| Formula | Symmetry | System | Theory | Remark | Result |
|---|---|---|---|---|---|
| monoclinic HfO2 | - | W_Hf-La_Hf associate, charge +1, atom: O with 1 W at 1.89 Å and 2 Hf at 2.21 to 2.24 Å, 1.9 Å from the defect | r2SCAN meta-GGA | - | ground-state Bader charge of O -1.17 e; defect-induced change in the Bader charge on oxygen 0.12 e |
| amorphous SiO2 with a surface OH density of 4.1 nm⁻² | - | band of the O-H stretch of hydrogen-bonded OH bonded to Si (one mode per cell) at the reacting site before the step O-H* + O-HfI3* → (O)2HfI2* + HI (earlier: HfI4 binds at O-H and loses I as HI), computational cell 1.5 nm² in area | GGA-PBEsol | one small patch, and a learned potential made the glass | ⟨d⟩ of the stretching bonds 0.991 angstrom |
| reaction Cu(hfac)(vtms)* → Cu(hfac)* + vtms* on Al-terminated θ-CuAl2(001) precovered with 1.6 hfac per nm² | - | 1.83 nm² cell, hfac: hexafluoroacetylacetonate, vtms: vinyltrimethylsilane, SiC5H12 | r2SCAN+rVV10//rev-vdW-DF2 | the same calculation in rev-vdW-DF2 missed its lab check on clean surfaces' barriers; the surface itself rearranges; the layer rearranges into a higher form than its reference, and a lower one may exist; it binds differently on the clean surface; the clean surface's value is doubtful; further bonds break past the saddle | transition-state energy relative to that on the clean surface, both referenced to the gas phase 0.75 eV |
| 4H-SiC | - | V_C-P_Si associate, 4H polytype, charge +2, C3v symmetry, atom: the defect's P, with 3 C as neighbours | r2SCAN meta-GGA | - | largest wavenumber from the one-atom partial Hessian (rest of the lattice frozen) 467 cm^-1; single-atom vibrational frequency along the axis of intermediate stiffness with all other atoms frozen 464 cm^-1; ν̃_E (softest axis, all other atoms fixed) 351 cm^-1 |
| V_N–F complex near the Al2O3/GaN(0001) interface | - | 1.5 Å from the Al2O3/Ga-face GaN(0001) interface (interface 1), on the GaN side | r2SCAN meta-GGA | one site in one model; a metastable level in HSE06; its depth differs with its charge; the same calculation in HSE06 missed its lab check | E(+1/0) − EV, with EV of GaN 1.25 eV |
| 3C-GaP | - | Au_Ga, ground-state configuration in each charge state | HSE06 hybrid DFT | the spin is unsure; not checked against measurements | ΔEf (q = 0) at a hydrostatic volume change ΔV/V0 = -1.5% 22 meV; ΔEf (q = 0) at a hydrostatic volume change ΔV/V0 = +1.5% -22 meV; formation energy shift for q = 0 under -2% in-plane biaxial strain on (001), energetically preferred orientation -109 meV; formation energy shift for q = 0 under +2% in-plane biaxial strain on (001), energetically preferred orientation -116 meV; ΔE_form (-1% strain, uniaxial stress ∥ [110], q = 0, most stable orientation) -14 meV; ΔE_form (+1% strain, uniaxial stress ∥ [110], q = 0, most stable orientation) -65 meV |
| amorphous In-Zn mixed oxide with a molar In-to-Zn ratio of 5:1 | - | O atom (bonded to 3 In and 1 Zn; 3.81 Å from the defect) at an O vacancy holding two H (charge +2; as one H on metal and a hydroxyl; the missing O was bonded to 2 In and 1 Zn; nearest metals Zn at 1.8 Å, In at 2.2 Å, In at 2.5 Å, In at 3.4 Å and In at 3.4 Å) | r2SCAN meta-GGA | such values missed their lab check; a learned potential made the glass | ¹⁷O quadrupole coupling C_Q (eQV_zz/h) 3.26 MHz; EFG asymmetry parameter η 0.89 |
| Al7ScN8 | Cm | Bi_Sc, chemically ordered alloy | HSE06 hybrid DFT | spin-orbit coupling matters here, and is left out; a charge may not be stable; the host's gap may be too narrow | (0/-) CTL above the VBM 4.87 eV; (0/-) CTL below the CBM 0.48 eV; (-/2-) CTL above the VBM 5.07 eV; (-/2-) CTL below the CBM 0.28 eV |
| nucleophilic cleavage by F⁻ of the Si–N bond in the SiF3-N(SiH3)2 cluster model of Si3N4 in aqueous media | - | 1 explicit waters beyond the reactants, c(etchant) = 1 mol/L, associative | ωB97M-V/SMD//B3LYP-D4 | this method missed its lab check; in ωB97M-V/SMD it lies below a neighboring minimum, so is no barrier from that side; with so few waters the separated reactants lie too high, so the etchant seems too reactive | G_rel of the 1st TS (forming Si–F bond, 25 °C, zero at separated reactants) 29.8 kJ mol⁻¹ |
| Sn impurity at the Sigma 3 (111) symmetric tilt boundary about [1-10] in bcc W | - | 1 solute atom per 0.70 nm² | r2SCAN meta-GGA | this method missed its lab check | min E_seg vs. substitutional solute in bulk W (E_seg < 0: segregation favored) -1.68 eV |
| N adatom on Mo(321) precovered with 14.4 NH per nm² | - | slab area 1.11 × 10⁻¹⁴ cm² per cell | rev-vdW-DF2 | this method missed its lab check on clean surfaces; the layer rearranges into a higher form than its reference, and a lower one may exist; the search may have missed a lower arrangement of the layer | formation energy referenced to gas-phase NH3 and H2 -0.18 eV; coverage-induced change in adsorption energy from the clean surface (positive if weaker) 0.67 eV |
| post-reaction complex of the gas-phase protolysis Hf(N(CH3)2)4 + H2O2 → Hf(N(CH3)2)3(OOH) + HN(CH3)2 | - | S = 0 | ωB97X-D3(BJ) | - | S_rel (298 K, 1 bar, separated reactants as zero) -190.6 J/(mol K); sum of Hirshfeld atomic charges Σq over the fragment from reactant 1 0.07 e |
| Ge(111) with one H on each top Ge atom | - | etch step (*Ge)SiF3 + F(g) → *Ge• + SiF4(g) (F• breaking the last Si-Ge back bond, from the Si side), periodic surface cell, 1.25 nm² in area | r2SCAN+rVV10 | this method missed its lab check on barriers; its electronic state is in doubt; no saddle was found; semilocal DFT tends to lower or remove radicals' barriers | max_(i<j) (Ej − Ei) along the reaction path, including desorption 0.20 eV |
| rutile TiO2 with 1 La for Ti and 1 Sb for Ti in 16 formula units | - | lowest arrangement found, stress-free, space group P1, the ideal rutile cell's axes a ≤ b | DFT-LDA | not checked against measurements; the rutile cell is partly reconstructed; the rutile cell can't hold a distortion that may lower it | lattice constant a 4.588 angstrom; length of lattice vector b 4.594 angstrom; lattice parameter c 2.997 angstrom; formula unit volume Vfu 31.58 Å^3; maximum lattice angle deviation from 90° 0.3 ° |
| amorphous In-Zn mixed oxide with a molar In-to-Zn ratio of 2:1 | - | O atom (bonded to 2 In and 2 Zn; 2.96 Å from the defect) at interstitial H (charge -1; as a hydroxyl; nearest metals Zn at 2.4 Å, Zn at 2.6 Å, In at 2.7 Å, In at 2.8 Å and In at 2.8 Å) | r2SCAN meta-GGA | not checked against measurements; a learned potential made the glass; it may ionize in a larger cell; metals trap two of the electrons, and in HSE06 such forms are almost never as stable as charge +1; without the cell's charged background, about 0.2 eV higher per unit of positive charge; with the core hole its sign may differ | initial-state ΔBE(O 1s) vs. the O mean in the defect-free film 0.12 eV; O 1s BE shift (initial state only, same atom, defective minus pristine) 0.10 eV |
| amorphous In-Zn mixed oxide with a molar In-to-Zn ratio of 1:1 | - | O atom (bonded to 2 In and 1 Zn; 3.20 Å from the defect) at an O vacancy with one H 2.3 Å away (charge -1; as H on metal; the missing O was bonded to 1 In and 3 Zn; the metals nearest to the vacant site are In at 1.5 Å, Zn at 1.7 Å, Zn at 1.9 Å, Zn at 2.4 Å and Zn at 3.4 Å) | LAK on r2SCAN geometries | such values missed their lab check; a learned potential made the glass; it may ionize in a larger cell; metals trap two of the electrons, and in HSE06 such forms are almost never as stable as charge +1 | ¹⁷O quadrupole coupling C_Q (eQV_zz/h) 3.44 MHz |
| gaseous TiPh(OMe)3 | - | name: trimethoxo(phenyl)titanium | binary-encounter-Bethe (BEB) theory on Hartree-Fock orbitals with an ωB97M-V threshold | not checked against measurements | total electron impact ionisation cross-section at 70 eV 28.3 Å²; total electron impact ionisation cross-section at 100 eV 28.0 Å²; total electron impact ionisation cross-section at 200 eV 22.8 Å²; total electron impact ionisation cross-section at 500 eV 13.7 Å²; total electron impact ionisation cross-section at 1000 eV 8.38 Å² |
| reaction [Y(C2H4NO2)(H2O)6]²⁺ ⇌ [Y(C2H4NO2)(OH)(H2O)5]⁺ + H⁺ in aqueous solution | - | ligand, in any protonation state: glycinate | ωB97M-V/SMD//B3LYP-D4 with 12 explicit outer waters | this method missed its lab check; the method's mean absolute error on like measurements is 1.6 log units | acid dissociation constant (pKa) at 25 °C 7.4; standard reaction Gibbs energy at 25 °C 42.4 kJ mol⁻¹ |
| reaction Ru(C2H5)Cp(CO)2* → Ru(C2H5)Cp(CO)* + CO* on Ru(10-15) precovered with 4.1 C2H5 per nm² | - | slab area 1.69 × 10⁻¹⁴ cm² per cell | optB88-vdW//rev-vdW-DF2 | the same calculation in rev-vdW-DF2 missed its lab check on clean surfaces' barriers; it binds differently on the clean surface | transition-state energy relative to that on the clean surface, both referenced to the gas phase 1.40 eV |
| the reaction Rh(acac)(cod)* → Rh(acac)* + cod* on Rh(111) precovered with 4.5 C2H5 per nm² | - | 1.57 nm² cell, acac: acetylacetonate, cod: 1,5-cyclooctadiene | optB88-vdW//rev-vdW-DF2 | the same calculation in rev-vdW-DF2 missed its lab check on clean surfaces' barriers; the clean surface's value is doubtful; it binds differently on the clean surface | transition-state energy relative to that on the clean surface, both referenced to the gas phase 2.59 eV |
| lone Sn adatom on W-terminated WC(0001) with nothing else adsorbed | - | - | RPBE | the same calculation in r2SCAN+rVV10 missed its lab check on metal adatoms | Eb of the adatom relative to the free atom (negative = bound) -3.413 eV |
| the reaction Al(Me-amd)I* → AlI* + Me-amd* on Al-terminated NiAl(100) | - | Me-amd: N,N'-dimethylacetamidinate | harmonic transition-state theory on rev-vdW-DF2 | this method missed its lab check on barriers | log10(kf/s⁻¹) at 200 °C 6.8; log10(kf/s⁻¹) at 300 °C 8.1; log10(kf/s⁻¹) at 400 °C 9.0 |
| amorphous In-Ga-Zn-O (In:Ga:Zn = 4:1:1) | - | O atom (bonded to 2 Ga and 2 Zn; 3.54 Å from the defect) at interstitial H (charge +1; as a hydroxyl; nearest metals Zn at 2.3 Å, Ga at 2.5 Å, In at 2.6 Å, In at 3.4 Å and In at 3.4 Å) | r2SCAN meta-GGA | not checked against measurements; a learned potential made the glass; includes a lasting rearrangement of the glass; without the cell's charged background, about 0.2 eV higher per unit of positive charge; with the core hole its sign may differ | initial-state ΔBE(O 1s) vs. the O mean in the defect-free film -0.07 eV; O 1s BE shift (initial state only, same atom, defective minus pristine) 0.06 eV |
| gas-phase proton-transfer reaction BHCl2 + H2 → BH2Cl + HCl | - | - | CCSD(T)//ωB97X-D3(BJ) | the same calculation in ωB97M-V missed its lab check on activation energies | enthalpic barrier at 298 K from infinitely separated reactants along the singlet reaction path 149.0 kJ mol⁻¹ |